| Crystal | Functional | Remark | Thermochemical threshold energy at 0 K [eV] |
|---|---|---|---|
| the gas-phase dissociative ionization e⁻ + ScH(NEtMe)2 → Sc(NEtMe)2 + H⁺ + 2 e⁻ | PBE0-D3(BJ)//ωB97X-D3(BJ) | not checked against measurements | 16.65 |
| gas-phase ion-pair formation e⁻ + GeCl3(SMe) → GeCl3⁻ + SMe⁺ (rearranged) + e⁻ | r²SCAN-D4//ωB97X-D3(BJ) | not checked against measurements | 7.15 |
| gas-phase electron-impact dissociative ionization e + WCl4(OH) → WCl3(OH)⁺ + Cl + 2e | CCSD(T)//ωB97X-D3(BJ) | not checked against measurements | 10.84 |
| gas-phase dissociative ionization e⁻ + Hf(NMe2)2(OMe) → Hf(NMe2)(OMe) + NMe2⁺ (rearranged) + 2 e⁻ | r²SCAN-D4//ωB97X-D3(BJ) | not checked against measurements | 9.97 |